DFT results

Formula, System, Functional, Remark, Result
"SiO₂ (amorphous, free surface OH: 1.4 nm⁻²)", "etch step (*O)3Si(OH) + HF(g) → (*O)2SiF(OH) + *OH (HF breaking the Si-O back bond), Si site with initial Si-O bond lengths of 1.62, 1.63, 1.65 and 1.66 Å, cleavage of the 1.66 Å bond, 1.45 nm² surface cell", r²SCAN+rVV10, "this method missed its lab check on barriers; one patch of a glass that a learned potential made; one site of one small amorphous model; the surface is metastable, as it has a lower form", activation energy from the adsorbed state 0.74 eV
SiMe3(NHSiMe3) adsorbed on bare Pd(111), "coverage 0.95 per nm², intact", r²SCAN+rVV10, -, length of the shortest adsorbate-to-surface H-Pd bond 2.07 Å; largest adsorption-induced change in C-H bond length 0.022 Å; largest adsorption-induced change in N-H bond length 0.011 Å